{"compound": "Pd2Cu2Sb (palladium copper antimonide)", "space_group": "R-3m", "method": "r2SCAN", "ε_2 at 3 eV excluding the intraband (Drude) term": 8.8, "ε_2 at 5 eV excluding the intraband (Drude) term": 7.1}